orthorhombic lead tin titanium oxide (Pb₂SnTiO₆) (space group Pmm2); DFT-HSE06; calculated band gap Eg 3.08 eV